Calculations on cyclo[C(CH$_{3}$)(SiH$_{2}$)CHCHCHCH]* → (MeCp)* + SiH$_{2}$* on the Si-terminated ZrSi$_{2}$(021) surface (axes c < a < b) with harmonic transition-state theory on r2SCAN+rVV10//rev-vdW-DF2 (remark: the same calculation in rev-vdW-DF2 missed its lab check on barriers) yield a base-10 logarithm of the forward reaction rate constant in s⁻¹ at 200 °C of 5.5, a base-10 logarithm of the forward reaction rate constant in s⁻¹ at 300 °C of 6.9, a base-10 logarithm of the forward reaction rate constant in s⁻¹ at 400 °C of 8.0 and a log10(k$_{rev}$/s⁻¹) at 300 °C, per site at unit coverages of 1.9.
With transition-state theory with Eckart tunneling on ωB97M-V//ωB97X-D3(BJ), we obtain for gas-phase Ru(p-cymene)(TMM) + CH$_{3}$ ⟶ Ru(cyclo[C(CH(CH$_{2}$)(CH$_{3}$))CHCHC(CH$_{3}$)CHCH])(TMM) + CH$_{4}$ (cymene: p-cymene, tmm: trimethylenemethane) (remark: not checked against measurements) a log10(k$_{∞}$/k$_{coll}$) at 100 °C of -10.8, a log10(k$_{∞}$/k$_{coll}$) at 200 °C of -9.7, a log10(k$_{∞}$/k$_{coll}$) at 300 °C of -8.8 and a log10(k$_{∞}$/k$_{coll}$) at 400 °C of -8.2.
With rev-vdW-DF2, we obtain for the band of the O-H stretch of hydrogen-bonded OH bonded to Si (the highest in wavenumber of 4 such; one mode per cell) at the reacting site before the step Si-O-H* + HfCl4 → Si-O-HfCl3* + HCl (earlier: SiCl4 binds at O-H and loses Cl as HCl, then H2O replaces the grafted group's Cl with OH, releasing HCl (three times)) on α-cristobalite SiO$_{2}$(101) slab bearing 4.9 single silanols (≡Si-OH) per square nanometer of surface (cell covering 1.6 square nanometres) (remark: not checked against measurements) a per-cell infrared absorption intensity for light polarized normal to the surface of 140 km/mol.
With r2SCAN meta-GGA, we obtain for a nitrogen–vacancy defect pair (N$_{\mathrm{C}}$–V$_{\mathrm{C}}$) in C in Fd$\bar{3}$m, cubic (overall spin moment 2 μB when the defect charge is -1, 1 μB when it is -2) (remark: from an extrapolated curve; such barriers missed their lab check, and real ones can be far lower) a Marcus barrier for conduction-band electron capture by the -1 charge state of 0.01 eV.
Calculations on Ir on Hf's site in HfO2 in P42/nmc with r2SCAN meta-GGA (remark: this charge state isn't settled) yield a Bader charge of the Ir atom in charge state -3 of 0.48 e.
Calculations on an O atom (bonded to 2 In and 1 Ga; 2.43 Å from the defect) at interstitial H (charge -1; as a hydroxyl; nearest metals Zn at 2.4 Å, In at 2.6 Å, Ga at 2.6 Å, In at 2.7 Å and In at 2.9 Å) in amorphous In-Ga-Zn oxide (In:Ga:Zn = 3:1:1) with r2SCAN meta-GGA (remark: not checked against measurements; a learned potential made the glass; metals trap two of the electrons, and in HSE06 such forms are almost never as stable as charge +1; includes a lasting rearrangement of the glass; without the cell's charged background, about 0.2 eV higher per unit of positive charge; with the core hole its sign may differ) yield an initial-state O 1s core-level binding energy shift relative to the O average in the defect-free film of 0.08 eV and an initial-state chemical shift of the O 1s XPS binding energy from the same atom's defect-free value of 0.11 eV.
With rev-vdW-DF2, we obtain for ZrSSe over SnS$_{2}$ (Se, Zr and S planes from the bottom up) under AbC AcB-to-AbC BaC sliding (registry given bottom first, anions in caps, strained to a shared lattice constant a) (remark: not checked against measurements; sensitive to the choice of valence shells) an E$_{b}$ in AbC BaC stacking of 18.46 meV/Å^2, a ΔE$_{slide}$ out of the AbC BaC stacking configuration of 21.09 meV per unit cell, an energy barrier per unit area for interlayer sliding away from AbC BaC stacking of 1.784 meV/Å^2, a ΔE$_{slide}$ out of the AbC AcB stacking configuration of 10.50 meV per unit cell and a peak interlayer shear stress (AbC BaC start) of 396 MPa.
Calculations on the gas-phase abstraction Al(CH3CH(CH3)O)(CH3)2 + F → Al(CH3CH(CH3)O)(CH2)(CH3) + HF with transition-state theory with Eckart tunneling on r2SCAN-D4//ωB97X-D3(BJ) (remark: in ωB97M-V at 300 °C it's limited by collisions, so only an upper bound; overstated, as the saddle lies below the reactants; the pair may be trapped as a complex) yield a log10 k at 100 °C (high-pressure limit, k in cm³ molecule⁻¹ s⁻¹) of -9.3, a log10 k at 200 °C (high-pressure limit, k in cm³ molecule⁻¹ s⁻¹) of -9.2, a log10 k at 300 °C (high-pressure limit, k in cm³ molecule⁻¹ s⁻¹) of -9.2 and a log10 k at 400 °C (high-pressure limit, k in cm³ molecule⁻¹ s⁻¹) of -9.1.
With r2SCAN meta-GGA, we obtain for an O atom (bonded to 3 Ga; 3.84 Å from the defect) at interstitial H (charge +1; as a hydroxyl; nearest metals Ga at 2.4 Å, Ga at 2.4 Å, Ga at 2.8 Å, Ga at 3.0 Å and Ga at 3.3 Å) in a-Ga$_{2}$O$_{3}$ (remark: not checked against measurements; a learned potential made the glass; without the cell's charged background, about 0.2 eV higher per unit of positive charge; with the core hole its sign may differ) an initial-state O 1s core-level binding energy shift relative to the O average in the defect-free film of -0.10 eV and an initial-state chemical shift of the O 1s XPS binding energy from the same atom's defect-free value of -0.14 eV.
With r2SCAN+rVV10, we obtain for the reaction O-H* + TaCl5 → O-TaCl4* + HCl (first ligand exchange) on hydroxylated h-La$_{2}$O$_{3}$(0001) with 10.0 OH/nm² (cell cross-section 1.20 nm² parallel to the surface) (remark: not checked against measurements) a reaction energy with both reactants and products at infinite separation of -2.22 eV, a reaction energy from separated reactants to adsorbed products, before desorption of -2.54 eV and a desorption energy of the gaseous product of 0.32 eV.
With RPBE, we obtain for an isolated Ru adatom at the A-type step (square microfacet) of Mg(0001) (remark: the same calculation in r2SCAN+rVV10 missed its lab check on barriers; the adatom is metastable, as it's lower once it enters or rearranges the surface; it may sink or react before it hops) a diffusion barrier for hops on the terrace above the step of 0.093 eV, an activation energy for adatom hopping along the foot of the step of 0.759 eV, a push-out barrier for step descent, from the upper edge of 0.093 eV and an ES barrier for descent by exchange, E$_{saddle}$(step) − E$_{saddle}$(terrace) of 0.000 eV.
Calculations on the band of the antisymmetric Hf-N stretch of N bonded to two C and Hf (mixed with the rock of CH3 bonded to N; symmetric N-C stretch of CH3 bonded to N; one mode per cell) at the reacting site after the step O-H* + Hf(NMe2)4 → O-Hf(NMe2)3* + HNMe2 on Ge(100)-(2×1) with coadsorbed OH and H (one pair per dimer, all OH along one edge of the dimer row) (cell covering 1.3 square nanometres) with rev-vdW-DF2 (remark: the product may have lower forms) yield a vibrational frequency in the harmonic approximation of 529 cm⁻¹.
With GGA-PBEsol, we obtain for rutile TiO2 with 2 Y for Ti and 1 W for Ti in 16 formula units (lowest arrangement found, stress-free, space group P1) (remark: not checked against measurements; the rutile cell can't hold a distortion that may lower it) a softest optical mode frequency at Γ (48 atoms per cell, LO-TO splitting not included) of 40 cm⁻¹ and a Gamma-point frequency of the top optical branch (48-atom cell, nonanalytic term omitted) of 856 cm⁻¹.
Calculations on the reaction Si-O + H2 → Si-H + H-O of one molecule with one Si-O bond in ZrSiO$_{4}$ (amorphous) (one low-TS site: 1.61 Å Si–O bond, target Si with 4 O nearest neighbours, departing O with 1 Si and 1 Zr nearest neighbours at an angle of 126° to the bond, after reaction (product)) with r2SCAN+rVV10 (remark: a learned potential made the glass; the attacked bond doesn't fully break) yield a Bader charge on the attacked Si atom of 3.15 e, a QTAIM charge of the leaving O atom of -1.39 e, an atoms-in-molecules (AIM) net charge of the molecule's attacking hydrogen of -0.68 e and a QTAIM charge of the transferred H atom of 0.65 e.
Calculations on Be on Zr's site in HfZrO4 in P21 (an ordered alloy) with r2SCAN meta-GGA (remark: this charge state isn't settled) yield a Bader charge of the Be atom in charge state +3 of 1.77 e, a Bader charge of the Be atom in charge state +2 of 1.77 e, a Bader charge of the Be atom in charge state 0 of 1.78 e and a Bader charge of the Be atom in charge state -2 of 1.76 e.
With HSE06 + one-dimensional multiphonon theory, we obtain for rhenium replacing titanium in rutile O$_{2}$Ti (N↑ − N↓ equivalent to 2 μB at q = +1 and 3 μB at q = 0, higher-lying local minimum at q = +1) (remark: the carrier changes its orbital on the way; depends on the cell's size; the host also self-traps holes; from an extrapolated curve; such values missed their lab check badly, and real capture can be far faster) a direct nonradiative multiphonon hole capture cross section at T = 300 K, initial charge state 0 of 3.1e-21 cm², a direct nonradiative multiphonon hole capture cross section at T = 150 K, initial charge state 0 of 6.5e-22 cm², a direct nonradiative multiphonon hole capture cross section at T = 450 K, initial charge state 0 of 1.8e-20 cm², a nonradiative hole capture coefficient at 300 K, direct multiphonon emission, for a centre initially in charge state 0 of 2.3e-14 cm³/s and an activation energy of the hole capture cross section near 300 K for charge state 0 of 0.09 eV.
With r2SCAN+rVV10, we obtain for an unsupported 6-cation-layer ZrO$_{2}$ (101) slab cleaved from the tetragonal P42/nmc phase (3.6 × 3.6 × 5.2 Å indexing cell, p(1×2), bare, 2 La_Zr with 1 V_O per 91 Å² cell, dopants in the sub-surface cation layer) (remark: not checked against measurements) an avg. effective CN of La of 7.85, a mean lanthanum bond length ⟨d⟩ of 2.436 Å, an average Bader effective charge of La of 2.15 e, a minimum La–La separation of 3.68 Å, a minimum La–oxygen vacancy separation of 4.07 Å and a mean change in the vectors of bonds distant from the dopant sites of 0.05 Å.
Calculations on the 11 non-hydroxyl O atoms (those within 4 Å of the defect) at interstitial H (charge +1; as a hydroxyl; nearest metals In at 2.4 Å, Zn at 2.5 Å, In at 2.6 Å, In at 2.7 Å and In at 3.0 Å) in amorphous In-Ga-Zn-O (In:Ga:Zn = 5:1:6) with r2SCAN meta-GGA (remark: not checked against measurements; a learned potential made the glass; without the cell's charged background, about 0.2 eV higher per unit of positive charge) yield a mean O 1s ΔBE (initial state, same atoms, defective minus defect-free) of 0.15 eV.
With rev-vdW-DF2, we obtain for TiCp2(NH) adsorbed on N/Ti-terminated TiN(100) (remark: this method missed its lab check) a ΔE$_{f}$ [Ti(s), CH$_{4}$(g), NH$_{3}$(g), H$_{2}$(g) reference] of 8.15 eV.
With ωB97M-V/SMD//B3LYP-D4, we obtain for the aqueous oxidation of the In-P bond of In(OH)2(H2O)-PH2 (a cluster model of InP) by H2O2 (no further explicit waters, etchant at 1 mol/L, multistep oxidation) (remark: this method missed its lab check; includes the metal's uptake of water; the metal may hold too few waters) an electronic complexation energy (reactant complex minus separated reactants) of -53.0 kJ mol⁻¹, an electronic energy of the first transition state relative to the separated reactants (2 H transfers) of 77.9 kJ/mol, an electronic energy of the first intermediate relative to the separated reactants (with the bond whole and no new group other than water on the metal) of 2.5 kJ/mol, a ΔE$_{el}$ of the second saddle point vs. separated reactants, In-O forms and H transfer of 42.8 kJ mol⁻¹, an E$_{el}$(INT2) − E$_{el}$(separated reactants) with the bond intact and a new non-H2O ligand on the metal of 0.8 kJ mol⁻¹ and an electronic energy of the product complex relative to the isolated reactants of -357.6 kJ mol⁻¹.
Calculations on an O atom (bonded to 1 In and 2 Ga; 2.45 Å from the defect) at interstitial H (charge -1; as H on metal; nearest metals In at 1.8 Å, In at 2.0 Å, Ga at 2.7 Å, Ga at 2.9 Å and Ga at 3.0 Å) in amorphous In-Ga oxide (In:Ga = 1:2) with HSE06 on r2SCAN geometries (remark: such values missed their lab check; a learned potential made the glass; usually not the lowest form at this charge; the sign means little, as η is near 1) yield a ¹⁷O C_Q of -4.35 MHz.
Calculations on SiMe3Cl adsorbed on Pt(111), with a quarter layer of O in fcc hollows (2×2) (coverage 0.94 per nm², reacted: split into SiC3H9 (on O) and Cl (on Pt), 1 Si-Cl bond opened) with r2SCAN+rVV10 (remark: not checked against measurements; other products may be lower) yield a reactive chemisorption energy, gas-phase reference (negative = exothermic) of -1.35 eV.
With r2SCAN+rVV10, we obtain for a shorted capacitor of tetragonal (P4mm) PbZr0.5Ti0.5O3 (001) between Ir-ended IrAl(001) electrodes (16 cation planes thick, ending in (Zr,Ti)O2 below and PbO above, ordered alloy, CsCl-type IrAl strained to fit the film, abrupt single-domain model, polarized away from the top interface, planes counted from the interface that the polarization points away from) (remark: not checked against measurements; the electrode is strained by up to 5.7%) a N(E$_{F}$) in cation plane 7 of 6e-05 per eV per cation, a N(E$_{F}$) in cation plane 8 of 3.8e-06 per eV per cation, a N(E$_{F}$) in cation plane 9 of 1.9e-05 per eV per cation, a N(E$_{F}$) in cation plane 10 of 2.9e-05 per eV per cation, a N(E$_{F}$) in cation plane 11 of 0.00015 per eV per cation and a N(E$_{F}$) in cation plane 12 of 0.00074 per eV per cation.
With rev-vdW-DF2, we obtain for Hf(NH$_{2}$)F$_{2}$* → Hf(NH$_{2}$)F* + F* on Hf/N-terminated HfN(100) (remark: this method missed its lab check) an activation energy from the adsorbed reactant of 0.89 eV.
Calculations on a C atom (in C6H18N3Zr; bonded to 3 H and N; one of 6 alike) of the adsorbed product of the step O-H* + Zr(NMe2)4 → O-Zr(NMe2)3* + HNMe2 on hydroxylated wurtzite ZnO(0001), with 5.6 bridging OH per nm² (coverage 0.92 per nm²) with PBEsol ΔSCF on r2SCAN+rVV10 geometries (remark: not checked against measurements; the slab has an unscreened polarization field; the product may have lower forms) yield a shift in C 1s binding energy from C bonded to 3 H and N in gas-phase Zr(NMe2)4 (mean over 8 atoms) of -2.26 eV.
Calculations on MoSi2 in P6222 (C40 structure, in shear on (0001) along [-12-10], other stresses relaxed) with GGA-PBEsol (remark: the same calculation in r2SCAN missed its lab check; treated as a metal, though r2SCAN gives it a small gap) yield an ideal shear strength τ$_{max}$ (first peak of true stress vs. strain) of 24.3 GPa.
Calculations on an I atom (in I3Ti; bonded to Ti, and to 3 Rh of the surface; one of 2 alike) of reacted TiI4 (split into I3Ti (on Rh) and I (on Rh)) on bare Rh(111) surface (adsorbed at an areal density of 1.01/nm²) with PBEsol ΔSCF on r2SCAN+rVV10 geometries (remark: not checked against measurements; other products may be lower) yield a core-level I 3d5/2 binding-energy shift (relative to I bonded to Ti in gaseous titanium tetraiodide, after adding the adsorbate-free surface's work function) of -1.02 eV.
Calculations on a Ga atom (bonded to 5 O at 1.83 to 2.18 Å) in non-crystalline In-Ga oxide of metal composition In:Ga = 1:5 (melt-quench model no. 3, without defects) with LAK on r2SCAN geometries (remark: such values missed their lab check; a learned potential made the glass) yield a ⁷¹Ga quadrupole coupling C_Q (eQV_zz/h) of -20.1 MHz.
With PBEsol ΔSCF on r2SCAN+rVV10 geometries, we obtain for an F atom (bonded to S; one of 5 alike) of intact adsorbed SF6 on OH-terminated m-ZrO$_{2}$($\bar{1}$11) (4.5 bridging OH nm⁻²) (adsorbed at an areal density of 0.75/nm²) (remark: its lab check passed, but had no case like this; less sure, as electrons probably drifted into a level that the hole pulls down) a F 1s BE (vs. E$_{vac}$ of the adsorbate-free surface, one-point calibration to experiment) of 693.51 eV.
Calculations on gaseous Cu(acac)(thf) (name: (acetylacetonato)(tetrahydrofuran)copper) with r2SCAN-D4//ωB97X-D3(BJ) (remark: not checked against measurements; the ion is at best metastable; a dipole-bound anion wouldn't show in this basis) yield an adiabatic electron affinity (anion is a weakly bound complex of fragments) of -0.11 eV.
Calculations on RuCp2 adsorbed on bare Au(111) (coverage 0.86 per nm², intact) with r2SCAN+rVV10 (remark: the real surface's reconstruction is left out) yield a closest nonbonded contact between adsorbate C and surface Au of 3.04 Å.
Calculations on the ligand transfer F* + HBr → Br* + HF, which hands Br to a top Si atom (originally bonded to 3 N and 1 F) on (0001) surface of β-Si$_{3}$N$_{4}$ covered with 6.0 F/nm² and 6.0 NH/nm² (simulation cell with a 1.50 nm² cross-section parallel to the surface) with HSE06-D3(BJ)//r2SCAN+rVV10 (remark: r2SCAN+rVV10 missed its lab check on barriers) yield an activation barrier relative to the adsorbed state of 2.15 eV, a transition state energy with respect to the separated reactants of 1.86 eV, an activation energy of the reverse reaction, measured from the adsorbed products of 1.56 eV and a largest cumulative energy rise from any state to a later one on the reaction and desorption pathway of 2.15 eV.